Compound	Symmetry	System	lab value	Theory	Remark	Calculated band-gap energy [eV]
Y2ScInN4	P2/m	-	-	PBEsol	-	0.71
Na12Au2CuAgO8	Amm2	-	-	PBEsol	-	1.41
CuPt-ordered InGaAs2	R3m	-	Ga0.5In0.5As (alloy): band gap = 0.8 eV (polycrystal, 100 K, direct, n = 5e16 to 2.5e18 cm-3, photoconductivity)	mBJ	-	0.62
RuCo2Cu	C2/m	ε_[010] = +3.6%, uniaxial	-	PBEsol	not the ground state	0.00
HfZrN2	P4/mmm	-	-	MS2	-	0.00
zinc-blende GaN	-	-	band gap = 3.3 eV (cubic)	GW (G0W0 from LDA)	-	2.77
K4NCl	P-6m2	-	-	rev-vdW-DF2	-	0.00
AlInO3	R3c	ε_[11-20] = -4.5%, uniaxial	-	HSE06@PBE	-	4.31